{"formula": "amorphous Al2O3 with no terminating surface groups", "case": "tricarbonyl(trimethylenemethane)ruthenium adsorbed on a full inhibitor layer of (dimethylamino)trimethylsilane (bound by SiMe3(NMe2) → SiC4H12N* + CH3*; 0.9 per nm²), slab cell with a surface area of 1.11 nm²", "xc": "optB88-vdW//r2SCAN+rVV10", "remark": "not checked against measurements; one patch of a glass that a learned potential made", "molecular adsorption energy (negative if bound) [eV]": -1.10}
{"formula": "bare Rh(111)", "case": "tricarbonyl(trimethylenemethane)ruthenium adsorbed on a full inhibitor layer of (dimethylamino)trimethylsilane (bound by SiMe3(NMe2) → SiC5H14N* + ½ H2; 2.0 per nm²), less one molecule per cell,, 0.99 nm² cell", "xc": "r2SCAN+rVV10", "remark": "not checked against measurements; crowded by its periodic images; r2SCAN+rVV10's magnetism here may be an artefact; the inhibitors move aside, over an unknown barrier", "molecular adsorption energy (negative if bound) [eV]": -3.48}